DFT results

cubic titanium(IV) carbide, biaxial ε_∥ = +1.6%, (110) plane / PBEsol / lowest optical-branch frequency at the BZ center (negative for an imaginary mode) 498.7 1/cm / electron-phonon mass enhancement parameter λ 0.203 / mean free path l_e of conduction electrons at 300 K 20.34 nm